rhombohedral Bi2Te3, isolated sheet, layer count 1 / r2SCAN+D3(BJ) / ΔH_f: -0.2 eV atom⁻¹
CoNi2Cu3 [Pmmm] / GGA-PBEsol (remark: doubtful: it includes the strain energy of another functional's geometry) / ΔH_f: 0.1 eV atom⁻¹
TiPdSi2 [P21/m] / PET-MAD-S 1.6 (machine-learned potential) / ΔH_f: -0.5 eV atom⁻¹
FeSe [P4/nmm] / MACE-MPA-0 (machine-learned potential) (remark: doubtful: it includes the strain energy of another functional's geometry) / ΔH_f: -0.3 eV atom⁻¹; vs measured: formation enthalpy -75.3 kJ/mol (298 K)
TaMo [Cmmm] / GGA-PBEsol / ΔH_f: -0.1 eV atom⁻¹
LaYScTl9 [P3m1] / DFT-LDA (remark: doubtful: it includes the strain energy of another functional's geometry) / ΔH_f: -0.3 eV atom⁻¹
HfWN2 [P-6m2] / r2SCAN meta-GGA (remark: doubtful: it includes the strain energy of another functional's geometry) / ΔH_f: -1.0 eV atom⁻¹
Ni8GeSi7 [Pm] / r2SCAN meta-GGA / ΔH_f: -0.4 eV atom⁻¹
ordered Sn0.5Ge0.5TiO4 [P3] / SevenNet-0 (machine-learned potential) / ΔH_f: -2.3 eV atom⁻¹
MgCd2ZnS2O2 [Amm2] / GGA-PBEsol / ΔH_f: -1.2 eV atom⁻¹
TiBiScRuO6 [R3] / WC (remark: doubtful: it includes the strain energy of another functional's geometry) / ΔH_f: -2.1 eV atom⁻¹
ordered Mg0.5Zn0.5SnO2 [P4/mmm] / MACE-MPA-0 (machine-learned potential) / ΔH_f: -1.3 eV atom⁻¹
Ga2AlP2Sb [P3m1] / GGA-PBE (remark: doubtful: it includes the strain energy of another functional's geometry) / ΔH_f: -0.3 eV atom⁻¹
ordered Ba0.75Sr0.25F2 [Pm-3m] / DFT-LDA / ΔH_f: -4.3 eV atom⁻¹
Bi3Sb3Se4Te5 [Cm], sheet, 1 layer / optB88-vdW (remark: doubtful: it includes the strain energy of another functional's geometry) / ΔH_f: -0.2 eV atom⁻¹
WHfSe4 [Cm] / rev-vdW-DF2 / ΔH_f: -0.8 eV atom⁻¹
MgMoO4 [Cmcm] / GGA-PBE (remark: doubtful: it includes the strain energy of another functional's geometry) / ΔH_f: -2.2 eV atom⁻¹; vs measured: MgMoO4 (C2/m): formation enthalpy -335.5 kcal/mol (298 K)
ordered Ta0.5Nb0.5O2 [Pmmm] / DFT-LDA / ΔH_f: -3.1 eV atom⁻¹
AlIn3Ga2Te4S4 [Pm] / PET-OMat-S (machine-learned potential) / ΔH_f: -0.4 eV atom⁻¹
Mo2WSn6 [C222] / GGA-PBE / ΔH_f: 0.3 eV atom⁻¹
TaWCN [Pmm2] / r2SCAN meta-GGA / ΔH_f: -0.7 eV atom⁻¹
IrPtAu2 [P-6m2] / DFT-LDA / ΔH_f: 0.3 eV atom⁻¹
TiS [P63/mmc] / GGA-PBE (remark: doubtful: it includes the strain energy of another functional's geometry) / ΔH_f: -1.5 eV atom⁻¹; vs measured: formation enthalpy -65 kcal/mol (298 K)
NbOSe [P63mc], isolated sheet, layer count 1 / GGA-PBE (remark: doubtful: it includes the strain energy of another functional's geometry) / ΔH_f: -1.4 eV atom⁻¹